Simulation summary

According to hybrid DFT (HSE06), BaScCuTe₃ [Cmcm] has a theoretical E_g of 0.92 eV.
According to SCAN+rVV10, Zr6SiSb2 [P31m] has a density of states within about 0.4 eV of the Fermi energy of 0.583 states/eV per atom.